Calculated properties

hydroxylated m-HfO₂(1̄11) termination (per nm²: 2.3 terminal OH, 2.3 μ-OH, 2.3 H₂O), surface Hf atom (bonded to 6 O, and to N of the adsorbate; 1.9 Å below the adsorbate-free surface's top heavy atom) beside the adsorbed product of the step O-H* + SiH(NMe2)3 → O-SiH(NMe2)2* + HNMe2, coverage 0.76 per nm² | HSE06 ΔSCF on r2SCAN+rVV10 geometries (remark: its lab check passed, but had no case like this; the product may have lower forms; less sure for a transition metal in a compound) | core-level Hf 4f7/2 binding-energy shift (relative to the substrate's own line): 0.22 eV